Computed values

crystal & space group & case & measured & theory & remark & ionization potential [eV] \\
\hline
Ga₂AlNP₂ & #8 & (010)-oriented surface, 7.3 Å film & - & GGA-PBE & - & 5.53 \\
In₂WO₆ & #136 & (001)-oriented surface, 14.5 Å film & - & HSE & - & 5.60 \\
BiSbSe2Te & R3m & sheet, 2 layers & - & HSE06@PBE & - & 5.65 \\
AgBiAsI & #156 & (112̄0)-oriented surface, 4.3 Å film & - & GGA-PBE & - & 4.91 \\
chalcopyrite ZnSnAs2 & I-42d & (110) surface, 8.3 Å film & - & GGA-PBEsol & - & 4.87 \\
BeCl₂ (beryllium chloride) & #164 & 2D sheet, 1 layer & - & HSE06@PBE & - & 8.49 \\
NaAsF₆ (sodium hexafluoroarsenate) & #225 & (001)-oriented surface, 8.1 Å film & - & HSE & - & 11.71 \\
rock salt cadmium sulphide & - & (001)-oriented surface, 5.4 Å film & CdS (P63mc): ionisation energy = 7.21 eV & GGA-PBEsol & - & 5.32 \\
Ga₂AlAs₂Sb & #44 & (010)-oriented surface, 10.3 Å film & - & LAK & - & 4.95 \\
W₄SeS₇ & - & 2D sheet & - & GGA-PBEsol & doubtful & 5.75 \\
Ge₂SeTe & #11 & 2D sheet, 1 layer & - & rev-vdW-DF2 & - & 4.48 \\
Sb₂S₃ (antimony sulfide) & #166 & 2D sheet, 1 layer & - & LDA & - & 6.05 \\
Mo₂Te₃S & #8 & 2D sheet, 2 layers & - & r2SCAN+rVV10 & doubtful & 4.48 \\
tetragonal bismuth chloride oxide & - & 2D sheet, 1 layer & - & PBE+D3(BJ) & - & 7.45 \\
β-MgCl2 & P-3m1 & sheet, 4 layers & - & HSE06@PBE & - & 9.01 \\
BaLiTeF & P4/nmm & (100) surface, 8.9 Å film & - & PBE0@PBE & - & 4.78 \\
LiInO2 & I41/amd & (110) surface, 4.6 Å film & - & HSE06@PBE & - & 6.23 \\
Sr3P4 & Fdd2 & (010) surface, 4.3 Å film & - & r²SCAN & - & 3.29 \\
wurtzite aluminum phosphide & #186 & (101̄0)-oriented surface, 6.7 Å film & - & GGA-PBE & - & 5.76 \\
Y₂Si₂O₇ (yttrium pyrosilicate) & - & film, in (110) orientation,, about 11 Å thick & - & WC & - & 6.32 \\
Si₃H & - & 2D sheet & - & GGA-PBEsol & - & 4.60 \\
SiGe5C6 & P31m & (10-10) surface, 4.8 Å film & - & HSE & - & 5.27 \\
AlN & F-43m & (110) surface, 4.7 Å film & AlN (P63mc): ionisation energy = 9.5 eV (air-exposed epitaxial film, unchanged after sputter and anneal, synchrotron ARUPS) & LDA & - & 5.34 \\
GaP (gallium phosphide) & - & (110)-oriented surface, 9.6 Å film & ionisation energy = 5.98 eV (single crystal, (110) face, 1x1 surface) & PBE+SOC & - & 5.34 \\